HSE06 hybrid DFT gives Au<sub>5</sub>Pu (P6/mmm) a magnetization M of 0.93 Bohr magnetons per atom.
MVS predicts that Al<sub>2</sub>CuO<sub>4</sub> spinel (under uniaxial strain of +1% in the [001] direction, other dimensions fixed) has a magnetization M of 0.14 Bohr magnetons per atom.
HSE06 hybrid DFT gives CrMnP<sub>2</sub> (P6<sub>3</sub>/mmc) (using the MnWP<sub>2</sub> cell parameters) a magnetization M of 1.75 Bohr magnetons per atom.
optB88-vdW+U gives MnCa<sub>2</sub>O<sub>3</sub> (Immm) ([010] axis strained uniaxially by +3.6%) a magnetization M of 0.00 Bohr magnetons per atom.
r2SCAN meta-GGA predicts that post-perovskite RhCaO<sub>3</sub> has a magnetization M of 0.20 Bohr magnetons per atom.
r2SCAN meta-GGA predicts that Ru<sub>3</sub>PdCo<sub>12</sub> (P-6m2) has a magnetization M of 1.40 Bohr magnetons per atom.
rMS-RPBEl gives CrCo4 (I4/m) (remark: doubtful) a magnetization M of 1.03 Bohr magnetons per atom.
r2SCAN meta-GGA gives Mn<sub>3</sub>B<sub>4</sub> (Immm) ((010)-plane biaxial strain: +1%) a magnetization M of 0.96 Bohr magnetons per atom.
r2SCAN meta-GGA gives Ru3Co2 (I4/mmm) (-2.4% uniaxial strain along [001]) (remark: doubtful: it relaxed to a cell whose proportions differ from the given one's by over 8%) a magnetization M of 1.06 Bohr magnetons per atom.
GAM gives Ag2CrS2F (P-3m1) (spins parallel) a magnetization M of 0.50 Bohr magnetons per atom.
DFT (PBEsol) gives PbFeBa<sub>2</sub>O<sub>6</sub> (Fm-3m) (P = 6 GPa) (remark: not the ground state) a magnetization M of 0.35 Bohr magnetons per atom.
rev-vdW-DF2 predicts that Au<sub>3</sub>Fe<sub>2</sub>Ge (P6<sub>3</sub>/mmc) has a magnetization M of 1.00 Bohr magnetons per atom.